TiPtAu in P4/nmm was studied in HSE06, where its density of states N(E) averaged over approximately E<sub>F</sub> ± 0.2 eV equals 0.277 states/eV per atom.
Within HSE06, CuAl2-type Ta<sub>2</sub>Ni ((001) in-plane biaxial strain of +3%) is found to have a density of states N(E) averaged over approximately E<sub>F</sub> ± 0.2 eV of 0.693 states/eV per atom, an energy relative to the unstrained structure of 37.16 meV atom⁻¹ and an average in-plane stress (σ<sub>xx</sub> + σ<sub>yy</sub>)/2 (tensile > 0) of 12.23 GPa.